Computed values

We ran optB86b-vdW on cobalt incorporated on the lithium sublattice in ilmenite-type LiNbO3 [R-3] (dopant: Co, 25%) and found that its total magnetic moment per cell is 2 μB and its largest atomic spin magnetic moment is 1.955 μB.
We ran TASK on bismuth incorporated on the platinum sublattice in MgAgAs-type TiPtGe (dopant: Bi, 25%) (remark: doubtful: the moment doesn't fit the electron count, so bands are partly filled on this k-mesh) and found that its total magnetic moment per cell is 3.32 μB and its largest atomic spin magnetic moment is 0.635 μB.
We ran PBEsol+SOC on Eu substituting for Y in BaYF5 [C2/c] (1 in 4) and found that its total magnetic moment per cell is 5.955 μB, its largest atomic spin magnetic moment is 5.862 μB and its max. abs. orbital moment on a single atom is 1.310 μB.
We ran r²SCAN+rVV10 on manganese incorporated on the silicon sublattice in orthorhombic MgSiN2 [Pna21] (1-in-8 replacement) and found that its total magnetic moment per cell is 3 μB and its largest atomic spin magnetic moment is 2.701 μB.
We ran r2SCAN on silicon incorporated on the phosphorus sublattice in Ba1 Mn1 P2 S8 [P-3] (1-in-6 replacement) and found that its total magnetic moment per cell is 8 μB and its largest atomic spin magnetic moment is 3.156 μB.
When the neutral oxygen vacancy (site 5 of 5) in O5 V2 [Cc] (28-atom simulation cell) is calculated with r²SCAN+rVV10, the total magnetic moment per cell is 2 μB and the largest atomic spin magnetic moment is 0.738 μB.
We ran PBEsol+U on a neutral Li interstitial in Li2VF6 [P42/mnm] (36-atom cell) and found that its total magnetic moment per cell is 5 μB and its largest atomic spin magnetic moment is 1.223 μB.
When a neutral H interstitial in edgarite (Nb3FeS6) [P6322] (40-atom cell) is calculated with HSE06 (remark: doubtful: the cells may be in different spin or electronic states, so their differences needn't come from the stated change), the total magnetic moment per cell is 14.74 μB and the largest atomic spin magnetic moment is 3.368 μB.
We ran SCAN+rVV10 on germanium incorporated on the nitrogen sublattice (site 5 of 7) in Al1 In6 N7 [R3m] (dopant: Ge, 14.3%) (remark: doubtful) and found that its total magnetic moment per cell is 0.156 μB and its largest atomic spin magnetic moment is 0.050 μB.
We ran PBEsol on calcium incorporated on the molybdenum sublattice in Ba1 Mo1 O4 [C2/c] (1-in-4 replacement) and found that its total magnetic moment per cell is 3.999 μB and its largest atomic spin magnetic moment is 0.731 μB.
When selenium incorporated on the iodine sublattice in Cs1 H2 I1 S1 [P21/m] (1-in-6 replacement) is calculated with PBEsol, the total magnetic moment per cell is 1.002 μB and the largest atomic spin magnetic moment is 0.472 μB.
We ran TM on arsenic incorporated on the sulfur sublattice in H1 In1 S1 [P-1] (1-in-8 replacement) and found that its total magnetic moment per cell is 1 μB and its largest atomic spin magnetic moment is 0.219 μB.
We ran r²SCAN+rVV10 on chromium incorporated on the nickel sublattice in Na2 Ni1 O2 [Cmc21] (1-in-6 replacement) and found that its total magnetic moment per cell is 4 μB and its largest atomic spin magnetic moment is 3.000 μB.
We ran LDA on tungsten incorporated on the arsenic sublattice in As1 H6 N1 O4 [I-42d] (1-in-4 replacement) (remark: doubtful: a missing or small moment may come from starting with too little spin, or none) and found that its total magnetic moment per cell is 0.002 μB.
When the neutral cadmium vacancy (site 1 of 2) in Cd1 O3 Zn2 [Pm] (24-atom simulation cell) is calculated with r2SCAN, the total magnetic moment per cell is 1.999 μB and the largest atomic spin magnetic moment is 0.446 μB.
When a neutral silicon-on-chromium antisite in Cr1 Fe1 Si1 V1 [F-43m] (32-atom simulation cell) is calculated with PBEsol (remark: doubtful), the total magnetic moment per cell is 0.007 μB.
When the neutral lithium vacancy (site 2 of 2) in Ag1 Cl6 Li2 Mn1 [P1] (30-atom simulation cell) is calculated with r2SCAN, the total magnetic moment per cell is 11 μB and the largest atomic spin magnetic moment is 3.803 μB.
We ran r²SCAN+D3(BJ)-ATM on a neutral Br vacancy (next to 1 In and 5 K) in K3InBr4 [I4/mmm] (32-atom cell) and found that its total magnetic moment per cell is 1 μB and its largest atomic spin magnetic moment is 0.259 μB.
When Te substituting for P (site 2 of 2) in KNaMg2P2 [P4mm] (1 in 8) is calculated with mTASK (remark: doubtful: the k-mesh, or the interpolation on it, may be too coarse), the total magnetic moment per cell is 1 μB and the largest atomic spin magnetic moment is 0.025 μB.
We ran PBEsol on sodium incorporated on the calcium sublattice in Ca1 F6 Mn1 [Fm-3m] (1-in-4 replacement) and found that its total magnetic moment per cell is 11 μB and its largest atomic spin magnetic moment is 2.669 μB.
We ran r²SCAN+D3(BJ) on niobium incorporated on the silicon sublattice in CdI2-type SiS2 [P-3m1] (1-in-9 replacement) and found that its total magnetic moment per cell is 1 μB and its largest atomic spin magnetic moment is 0.513 μB.
We ran r²SCAN+rVV10 on calcium incorporated on the lanthanum sublattice in Ba2 La1 O6 Ta1 [R-3] (1-in-4 replacement) and found that its total magnetic moment per cell is 1 μB and its largest atomic spin magnetic moment is 0.094 μB.
We ran LDA on selenium incorporated on the nitrogen sublattice (site 1 of 4) in N3 Sr2 Ta1 [C2/c] (1-in-12 replacement) (remark: doubtful) and found that its total magnetic moment per cell is 0.388 μB and its largest atomic spin magnetic moment is 0.029 μB.
When niobium incorporated on the molybdenum sublattice in Cl6 Mo1 Na3 [P-31c] (1-in-4 replacement) is calculated with PBEsol, the total magnetic moment per cell is 11 μB and the largest atomic spin magnetic moment is 2.152 μB.
When the neutral oxygen vacancy (site 3 of 3) in Ba2 La1 Nb1 O6 [P21/c] (40-atom simulation cell) is calculated with r2SCAN (remark: doubtful: the moment doesn't fit the electron count, so bands are partly filled on this k-mesh), the total magnetic moment per cell is 1.022 μB and the largest atomic spin magnetic moment is 0.112 μB.
We ran r²SCAN+D3(BJ) on Cd substituting for Ga (site 2 of 4) in delta-GaSe [P63mc] (4.17% Cd) (remark: doubtful) and found that its total magnetic moment per cell is 0.125 μB and its largest atomic spin magnetic moment is 0.019 μB.
When a neutral N vacancy in Th2NAsO [P3m1] (30-atom cell) is calculated with r2SCAN, the total magnetic moment per cell is 1.005 μB and the largest atomic spin magnetic moment is 0.070 μB.
We ran PBEsol on germanium incorporated on the tungsten sublattice in tetragonal BaWO4 (1-in-4 replacement) and found that its total magnetic moment per cell is 2 μB and its largest atomic spin magnetic moment is 0.402 μB.
We ran MS0 on niobium incorporated on the zinc sublattice in rock-salt ZnO (1-in-16 replacement) (remark: doubtful: the moment doesn't fit the electron count, so bands are partly filled on this k-mesh) and found that its total magnetic moment per cell is 2.037 μB and its largest atomic spin magnetic moment is 1.536 μB.
When a neutral carbon interstitial in C2 Cr1 O6 Rb1 [R-3] (40-atom simulation cell) is calculated with LDA, the total magnetic moment per cell is 12 μB and the largest atomic spin magnetic moment is 3.001 μB.
We ran AM05 on calcium incorporated on the titanium sublattice (3-fold site) in 413 MAX phase Ti4AlN3 (dopant: Ca, 12.5%) (remark: doubtful) and found that its total magnetic moment per cell is 0.469 μB and its largest atomic spin magnetic moment is 0.094 μB.
When niobium incorporated on the tellurium sublattice in ordered KTe0.5S1.5 [P21/c] (1-in-4 replacement) is calculated with r2SCAN (remark: doubtful: the moment doesn't fit the electron count, so bands are partly filled on this k-mesh), the total magnetic moment per cell is 0.502 μB and the largest atomic spin magnetic moment is 0.166 μB.